Calculated properties

Ag3Sn [P-3m1]; PBEsol; phonon contribution to the c-axis resistivity at 300 K 7.171 μΩ·cm; total EPC strength λ 0.406; electron mean free path at 300 K 15.06 nm; vs observed: Ag3Sn (Cu3Ti type (oP8), Pmmn): resistivity 12.5 μΩ cm